Calculated properties

formula & case & functional & remark & result \\
\hline
amorphous In-Ga-Zn-O (In:Ga:Zn = 1:1:2) & H atom (neighbours Ga at 1.55 Å (which has 3 O), Zn at 2.01 Å (4 O); nearest O at 2.41 and 2.74 Å) at an O vacancy holding one H (charge 0; as H on metal; the missing O was bonded to 2 Ga and 1 Zn; nearest metals Ga at 1.5 Å, Zn at 2.0 Å, In at 3.0 Å, Zn at 3.2 Å and Zn at 3.3 Å) & LAK on r2SCAN geometries & not checked against measurements; a learned potential made the glass; this form is never the stable one in HSE06 & isotropic ¹H HFCC 14.6 MHz; smallest-magnitude principal value of the ¹H hyperfine tensor 13.1 MHz; principal hyperfine parameter Aii of ¹H (second largest in magnitude) 13.4 MHz; ¹H hyperfine coupling tensor principal component (largest in magnitude) 17.4 MHz \\
amorphous In-Ga-Zn oxide (In:Ga:Zn = 1:2:1) & H atom (neighbours Ga at 1.63 Å (which has 3 O), In at 2.29 Å (4 O), In at 2.31 Å (5 O); nearest O at 2.56 and 2.62 Å) at an O vacancy holding one H (charge 0; as H on metal; the missing O was bonded to 2 In and 1 Ga; nearest metals Ga at 2.0 Å, In at 2.1 Å, In at 2.2 Å, In at 3.2 Å and Zn at 3.3 Å) & LAK on r2SCAN geometries & not checked against measurements; a learned potential made the glass; it may ionize in a larger cell; this form is never the stable one in HSE06 & isotropic ¹H HFCC 35.3 MHz; smallest-magnitude principal value of the ¹H hyperfine tensor 27.0 MHz; principal hyperfine parameter Aii of ¹H (second largest in magnitude) 27.3 MHz; ¹H hyperfine coupling tensor principal component (largest in magnitude) 51.6 MHz \\
amorphous indium-gallium oxide (3:1 In:Ga) & H that isn't a hydroxyl's at an O vacancy holding one H (charge 0; with one electron trapped on metals) & LAK on r2SCAN geometries & not checked against measurements; a learned potential made the glass; such forms are almost never the stable ones; some sites may ionize in a larger cell & ⟨a_iso(¹H)⟩ over 6 sites 28 MHz; lowest of 6 site values of the isotropic ¹H hyperfine parameter 2.0 MHz; ¹H isotropic hyperfine parameter (upper end of the range over 6 sites) 85 MHz; standard deviation (1σ) of the ¹H isotropic hyperfine coupling constant over 6 sites 30 MHz \\
amorphous In-Zn oxide (In:Zn = 5:1) & H atom (neighbours Zn at 1.75 Å (which has 3 O), In at 2.20 Å (4 O); nearest O at 2.38 and 2.74 Å) at interstitial H (charge 0; as H on metal; nearest metals Zn at 1.8 Å, In at 2.2 Å, In at 2.8 Å, In at 3.0 Å and Zn at 3.1 Å) & LAK on r2SCAN geometries & a learned potential made the glass; the structure isn't a minimum in HSE06; this form is never the stable one in HSE06 & isotropic ¹H HFCC 706 MHz; smallest-magnitude principal value of the ¹H hyperfine tensor 705 MHz; principal hyperfine parameter Aii of ¹H (second largest in magnitude) 706 MHz; ¹H hyperfine coupling tensor principal component (largest in magnitude) 707 MHz \\